DFT results

ScInSnSiO7 (P1) was studied in PBEsol, where its mean electron mass equals 0.40 electron masses.
Within PBE+D3, strontiofluorite (SrF2) is found to have an energy of formation of -4.0 eV per atom. Measurements on it find a formation enthalpy of -1216.3 kJ/mol (298 K).
A freestanding sheet of BiSb3S3Te3 (strained +6% along both in-plane axes) was studied in PBE, where its energy relative to the unstrained cell equals 36.07 meV/atom and its mean in-plane stress, positive in tension equals 2.698 N/m.
hafnium tin oxide (HfSn3O8) (Pmmm, no. 47) ((010) plane strained biaxially by +4.5%) was studied in HSE06@PBE, where its calculated smallest direct gap equals 2.583 eV.
Within r2SCAN, AgInSeS (I2_12_12_1, no. 24) (at the lattice parameters of AgGaSeS) is found to have a mean electron mass of 0.12 electron masses.
Within MACE-MPA-0 (machine-learned potential), cubic ReO3 (Pm-3m) (+2% uniaxial strain along [001], other dimensions held) is found to have an energy relative to the unstrained cell of 9.375 meV/atom and a uniaxial stress, positive in tension of 10.68 GPa.
Within PET-OMAD-S (machine-learned potential), GaSbBN3 (P3m1, no. 156) is found to have a lowest optical phonon at the zone centre (negative if imaginary) of 85.33 cm⁻¹.
tin lead silicide (Sn2Pb3Si3) (R3m, no. 160) was studied in PBE, where its density of states within about 0.2 eV of the Fermi level equals 0.139 states/eV per atom.